Calculated properties

| Formula | Case | Theory | Remark | Harmonic wavenumber [cm-1] |
|---|---|---|---|---|
| Q³ α-cristobalite SiO2(101) surface (4.9 SiOH nm⁻²) | gain peak (mostly the O-H stretch of OH bonded to Si; the higher in wavenumber of 2 such) in the infrared difference spectrum (after less before, reacting groups only, field normal to the surface, 20 cm-1 line width) of the step O-Hf(C5H5)(NMe2)2* → O-HfH(C5H5)(NMe2)* + MeN=CH2 (earlier: HfCp(NMe2)3 binds at O-H and loses NMe2 as HNMe2), simulation cell of 1.6 nm² | r2SCAN+rVV10 | such values missed their lab check in r2SCAN+rVV10; the product may have lower forms | 3542 |